Computed values

bixbyite In2O3 [Ia-3], vacancy of In next to interstitial H, charge -1, spin 1/2, on the In site with 6 O at a mean 2.19 Å, about C1 symmetry, nucleus: In with 6 O at 2.13 to 2.26 Å, 4.77 Å from the atom with the most spin by PBEsol on HSE06 geometries (remark: this charge is never the stable one; the isotropic part lacks core polarization) → isotropic hyperfine coupling constant a_iso for ¹¹⁵In -46.3 MHz, anisotropic ¹¹⁵In hyperfine interaction constant b (A∥ = a + 2b) 2.64 MHz
IGZO (InGaZnO4) [P2/m, monoclinic], N_i, Ga and Zn ordered in rows, charge +2, spin 1/2, about Cs symmetry, nucleus: In with 6 O at 2.09 to 2.43 Å and 1 N at 2.20 Å, 2.2 Å from the atom with the most spin by PBEsol on HSE06 geometries (remark: the isotropic part lacks core polarization) → isotropic hyperfine coupling constant a_iso for ¹¹⁵In -47.5 MHz, anisotropic ¹¹⁵In hyperfine interaction constant b (A∥ = a + 2b) -2.51 MHz